| compound | case | functional | remark | kinetic barrier to reach the tetragonal polymorph [meV per formula unit] |
|---|---|---|---|---|
| Hf$_{0.5}$Zr$_{0.5}$O$_2$:(Sc,P) in the polar Pca2₁ phase, on 9.38% and 9.38% of cation sites respectively | no applied stress, one quasirandom Hf$_{13}$Zr$_{13}$Sc$_3$P$_3$O$_{64}$ supercell, single-domain homogeneous reversal by way of the T phase (P4_2/nmc) | HSE06 on r2SCAN+rVV10 geometries | not checked against measurements; the tetragonal structure is distorted; the reversed state isn't stable | 5.0 |
| polar o-Hf$_{0.5}$Zr$_{0.5}$O$_2$ with 12.5% of the cations replaced by Ga and 3.12% of the O sites left vacant as compensation | (001) thin film, in-plane biaxial strain 0%, one Hf$_{14}$Zr$_{14}$Ga$_4$O$_{62}$ quasirandom supercell, homogeneous ferroelectric switching with the path passing through the tetragonal polymorph | HSE06 on r2SCAN+rVV10 geometries | not checked against measurements; the tetragonal structure is distorted; the reversed state isn't stable | 8.6 |
| Pca2₁ HfO$_2$:C (3.12% anion-site substitution, 3.12% of O sites vacant for charge compensation) | stress: 0, cell: Hf$_{32}$C$_2$O$_{60}$, polarization switching: homogeneous, path: via tetragonal | HSE06 on r2SCAN+rVV10 geometries | not checked against measurements; the tetragonal structure is distorted; the reversed state isn't stable | 64.9 |
| polar o-Hf$_{0.25}$Zr$_{0.75}$O$_2$ with 3.12% of the cations replaced by Ba and 1.56% of the O sites left vacant as compensation | no applied stress, one quasirandom Zr$_{24}$Hf$_7$BaO$_{63}$ supercell, single-domain homogeneous reversal by way of the T phase (P4_2/nmc) | r2SCAN+rVV10 | not checked against measurements; the tetragonal structure is distorted; the reversed state isn't stable | 36.0 |